[HSE06-D3(BJ) on r²SCAN+rVV10 geometries] bilayer of H-WSeTe (Te-W-Se from the bottom) on H-WSeTe (Se-W-Te from the bottom) in AbA AbA stacking, stacking notation starts at the bottom, capitals mark anions (remark: not checked against measurements; sensitive to the layer spacing, which this method didn't relax): energy relative to AbA BcB stacking = 158.24 meV per unit cell
[r²SCAN+rVV10] bilayer of H-MoSTe (Te-Mo-S from the bottom) on H-MoSTe (S-Mo-Te from the bottom) in AbA AbA stacking, stacking notation starts at the bottom, capitals mark anions (remark: not checked against measurements): energy relative to AbA BcB stacking = 62.14 meV per unit cell, interlayer spacing between the facing atomic planes = 4.279 Å
[LDA] bilayer of MoSSe (Se-Mo-S from the bottom) on MoSSe (S-Mo-Se from the bottom) midway between AbA BcB and AbA CaC stacking, εxx = εyy = +2%, atomic planes listed from the bottom, A/B/C for anions and a/b/c for cations (remark: not checked against measurements): energy relative to AbA BcB stacking = 19.78 meV per unit cell, interlayer spacing between the facing atomic planes = 3.203 Å
[r²SCAN+rVV10] a bilayer of WSSe (Se-W-S from the bottom) on WSSe (S-W-Se from the bottom) midway between AbA BcB and AbA CaC stacking, at +2% biaxial strain, sites lettered from the bottom, anions in capitals (remark: not checked against measurements): energy relative to AbA BcB stacking = 13.89 meV per unit cell, interlayer spacing between the facing atomic planes = 3.410 Å